Within DFT (PBEsol), the band of the bend of SiH bonded to three Si (4 modes per cell) at the reacting site after the step Si-H* + CoCp2 → Si-C5H5* + CoH(C5H5) on Si(100)-(2×1), with one H on each dimer atom (1.2 nm² cell) (remark: not checked against measurements; the product may have lower forms) is found to have an infrared band strength per cell for out-of-plane polarisation of 0.1 km/mol. Within DFT (r2SCAN), a Ga atom (bonded to 4 O; 2.08 Å from the defect) at an O vacancy (charge +2; the missing O was bonded to 2 In and 1 Ga; nearest metals Ga at 2.1 Å, In at 2.3 Å, In at 3.2 Å, In at 3.2 Å and Zn at 4.0 Å) in low-density amorphous structure of InGaZnO₄ at 4.75 grams per cubic centimetre (remark: such values missed their lab check; a learned potential made the glass; includes a lasting rearrangement of the glass) is found to have a nuclear quadrupole coupling constant C_Q of ⁷¹Ga of 22.9 MHz and an EFG asymmetry parameter η of 0.68. a single W adatom on the Mo(110) surface whose outermost layer is one-quarter Zn was studied in transition-state theory on r2SCAN+rVV10 (remark: not checked against measurements; the added element's arrangement is assumed), where its single-path hopping rate in the most favourable direction at 25 °C equals 4.3e-16 s⁻¹, its single-path hopping rate in the most favourable direction at 100 °C equals 1.6e-10 s⁻¹, its single-path hopping rate in the most favourable direction at 250 °C equals 0.00034 s⁻¹ and its single-path hopping rate in the most favourable direction at 400 °C equals 1.1 s⁻¹. Within RPBE on rescaled r2SCAN geometries, the V_Ta–Br complex in TaC [Fm3̄m] (Br in V_Ta (5 Ta, 9 C nearby), displaced host C, solution energy with vacancy formation, μ_Br from Br₂(g), μ_Ta = elemental Ta) (remark: not checked against measurements) is found to have an energy of solution ΔE_sol (ZPE not included) of 8.98 eV and a solution energy including r2SCAN zero-point energy of 9.02 eV. Within DFT (PBEsol), Co [P6₃/mmc] (tensile loading in the [101̄0] direction, uniaxial stress state) (remark: not checked against measurements; in PBEsol an instability sets in before the peak) is found to have a nominal tensile strain at the stress maximum of 22.5 %. The V_N–I complex in Ti₂N [P4₂/mnm] (I coordinated by 8 Ti and 3 N, host Ti displaced from the lattice sites) was studied in DFT (r2SCAN), where its shortest I-Ti interatomic distance equals 2.41 Å, its shortest I-N interatomic distance equals 2.76 Å, its off-center displacement of I from the vacancy at the nearest ideal Ti site equals 1.71 Å and its off-centre distance of I from the nearest N vacancy site equals 2.2 Å. the reaction Al(N(CH3)2)(dmap)* → Al(N(CH3)2)* + dmap* on Al/Cu-terminated η2-CuAl(001) (axes b < c < a) (dmap: 1-dimethylamino-2-propoxide) was studied in optB88-vdW//rev-vdW-DF2 (remark: the same calculation in rev-vdW-DF2 missed its lab check), where its E_TS − E_IS, with the adsorbed reactant as initial state equals 1.85 eV. the formation of CCHCHCC* and H* from CCHCHCHC* on the Al/Co-terminated CoAl(110) slab with Al preadsorbed at an areal density of 13.2 nm⁻² (in-plane cell area 0.91 nm²) was studied in rev-vdW-DF2 (remark: not checked against measurements; the surface itself rearranges), where its reaction energy E_rxn, non-interacting separate adsorbates equals 0.36 eV. A surface Ga atom (bonded to 3 N, and to O of the adsorbate; 0.1 Å above the adsorbate-free surface's top heavy atom) beside reacted RuO4 (split into O3Ru (on Ga and N) and O (on Ga)) on clean GaN(101̄0) slab (adsorbed at a surface density of 1.01 × 10¹⁴ per cm²) was studied in HSE06 ΔSCF on r2SCAN+rVV10 geometries (remark: its lab check passed, but had no case like this; its calibration, in a metal, may not carry over; other products may be lower; less sure, as electrons probably drifted into a level that the hole pulls down), where its E_B(Ga 2p3/2) (adsorbate-free surface E_vac = 0, calibrated to one experimental line) equals 1122.48 eV. Within DFT-LDA, polar orthorhombic (Pca21) HfO2 with Y on 12.5% of the cation sites, Ge on 6.25% of the cation sites and compensating vacancies on 3.12% of the O sites (stress-free, one quasi-random Hf26Y4Ge2O62 cell) (remark: not checked against measurements) is found to have a one third of the trace of the optical dielectric tensor of 4.96. Cdᵢ migration in ZrB₂ [P6/mmm] was studied in optB86b-vdW on r2SCAN geometries (remark: not checked against measurements), where its relative energy of the true interstitial configuration, referenced to the most stable configuration with the atom on a host site equals 4.59 eV. Within hybrid DFT (HSE06), C on Si's site near the interface of Al2O3 on 4H-SiC(0001) (3.4 Å into the 4H-SiC from interface 1, the Si face, (0001), of 4H-SiC against Al2O3, at a site bonded to 4 C) (remark: one site in one model; one charge is only metastable; this method missed its lab check; includes rebonding) is found to have an ε_vert(-1 → 0) − E_VBM of 4H-SiC of 2.01 eV, an E_rel (q: -1 → 0, after the vertical transition) of 1.63 eV and a total mass-weighted displacement, 0/-1 of 4.7 amu^½ Å. Na on Cd's site next to a vacancy of Cd in zinc-blende CdTe [F-43m] (charge -1, atom: Te with 1 Te at 2.79 Å, 2 Cd at 2.91 Å and 1 Na at 3.08 Å, 2.4 Å from the defect) was studied in HSE06 ΔSCF on r2SCAN geometries (remark: such values missed their lab check, which had only other elements), where its Te 3d binding energy shift with respect to the pristine bulk equals 0.37 eV. An O atom (of a hydroxyl; neighbours Zn at 1.97 Å (which has 4 O), Zn at 2.04 Å (4 O), Zn at 2.12 Å (5 O); H at 0.987 Å; 0.99 Å from the defect) at interstitial H (charge +1; as a hydroxyl; nearest metals Zn at 2.4 Å, Zn at 2.4 Å, Zn at 2.5 Å, Zn at 2.5 Å and Zn at 2.7 Å) in a-GaZnO (Ga:Zn = 1:5) (broadening width 1 eV, energies corrected to reproduce the experimental peak in ZnO) was studied in r2SCAN with a full core hole (remark: not checked against measurements; a learned potential made the glass), where its O K-edge XAS cross section at the maximum of the sole peak equals 1.41 Mb. ZrO₂:In (Pca2₁, 6.25% cation-site substitution, 1.56% of O sites vacant for charge balance) ((111) thin film, in-plane biaxial strain -2%, one Zr₃₀In₂O₆₃ quasirandom supercell, homogeneous ferroelectric switching along the Pbcm path in which O²⁻ penetrates the cation planes) was studied in r2SCAN+rVV10, where its mean displacement of the anion sublattice relative to the cation sublattice equals 0.694 Å and its effective charge per anion over the polarisation reversal path equals -2.02 e. Within PBEsol on r2SCAN+rVV10 geometries, a vacuum-separated Hf₀.₅Zr₀.₅O₂ (101) slab containing 8 cation planes and constructed from the nonpolar orthorhombic structure (space group Pbcn) (2 H₂O adsorbed on each side of the slab per 41 Å² cell, Hf and Zr on alternating planes, indexed to a 4.9 × 5.7 × 5.2 Å bulk cell) (remark: not checked against measurements; it may have no barrier to the lower form; sensitive to the arrangement of H; only metastable) is found to have an unsigned vacuum potential jump ΔV_vac between opposite faces of 0.12 eV. the product complex of the gas-phase protolysis NiCp(NO) + CH3OH → Ni(CH3O)(NO) + CpH (multiplicity = 1) was studied in ωB97X-D3(BJ) (remark: spin-contaminated), where its H-C internuclear distance for the bond formed in going from reactants to products equals 1.11 Å and its bond order (Mayer) of the H–C bond formed on going from reactants to products equals 0.88. the reaction RuF5* → RuF4* + F* on Ru/Si-terminated CsCl-type RuSi(110) precovered with 6.2 Cl per nm² (0.97 nm² cell) was studied in harmonic transition-state theory on rev-vdW-DF2 (remark: this method missed its lab check on clean surfaces' barriers; the saddle has no imaginary mode on a rigid slab; the surface itself rearranges; the search may have missed a lower arrangement of the layer; may be too fast, as any rise to the separated fragments isn't counted), where its log10 of the unblocked reaction probability per gas-surface encounter at 300 °C (no blocking by the layer) equals 0.0. An In atom (bonded to 6 O; 2.84 Å from the defect) at an O vacancy (charge +2; the missing O was bonded to 1 In and 3 Ga; nearest metals Ga at 1.8 Å, Ga at 2.3 Å, In at 2.8 Å, Ga at 3.2 Å and Ga at 3.5 Å) in a-InGaO (In:Ga = 1:2) was studied in HSE06 on r2SCAN geometries (remark: such values missed their lab check, which had only other elements; a learned potential made the glass), where its quadrupole coupling constant C_Q of ¹¹⁵In equals 330 MHz. Within DFT (PBEsol), W at the coincidence interface of Cu(111) with N-terminated WC-type TaN(0001) (one solute atom per 0.66 nm², matched at 4:3 surface cells, rotated by 30°, TaN strained by -0.6% and -0.6%) (remark: not checked against measurements; an idealized interface, with no sites tried inside the TaN; the two sides sheared, so it depends on the coverage) is found to have a ΔE_seg for the most stable segregation site, bulk Cu substitutional reference (negative = attractive) of -2.31 eV. Within optB88-vdW on rev-vdW-DF2 geometries, an ordered monolayer of the sulfonic acid C4H10O3S (R-SO3H → RSO3* + ½ H2, R = butyl) on (100) face of bare copper (coverage 4.51 molecules nm⁻², 2 per surface cell) (remark: not checked against measurements; noisy by about 0.05 eV) is found to have a substrate work function before coating of 4.83 eV. the reaction Si2Cl6* → 2 SiCl3* on Si/Ti-terminated C54-TiSi2(131) (axes a < b < c) was studied in RPBE//rev-vdW-DF2 (remark: the path may rise further; only an estimate, as no saddle converged; the reactant is unbound in this method, so this means little), where its E_TS − E_IS, with the adsorbed reactant as initial state equals 0.77 eV. Within DFT (PBEsol), the band of the symmetric C-H stretch of CH3 bonded to C (one mode per cell) at the reacting site after the step O-H* + Hf(MeCp)2Me(OMe) → O-Hf(MeCp)Me(OMe)* + MeCpH on α-cristobalite SiO2(101) with 4.9 single silanols per nm² (1.6 nm² cell) (remark: not checked against measurements; the product may have lower forms; rough, from few k-points) is found to have a per-cell infrared absorption intensity summed over x and y in the surface plane of 6.5 km/mol. the aqueous cleavage of the Si-Si bond of Si(OH)-Si at a corner of a ten-atom cage cut from silicon and capped with H, as on a (111) face (a cluster model of silicon) by HF with H3O⁺ (3 extra explicit H2O, [preassociated etchant] = 1 M, associative mechanism) was studied in r2SCAN-D4/SMD//B3LYP-D4 (remark: this method missed its lab check), where its Gibbs free energy of association of the separated reactants into the reactant complex at 25 °C equals 21.9 kJ/mol, its activation free energy ΔG‡ from the isolated reactants to TS1 at 25 °C (H transfer with formation of the Si-F bond) equals 88.6 kJ/mol, its Gibbs free energy of the intermediate (adduct) relative to the separated reactants at 25 °C equals 78.8 kJ/mol, its Gibbs free energy of TS2 (Si–Si cleavage with 3 H transfers) relative to the separated reactants at 25 °C equals 108.5 kJ/mol and its ΔG of the product complex vs. separated reactants (25 °C) equals -55.4 kJ/mol.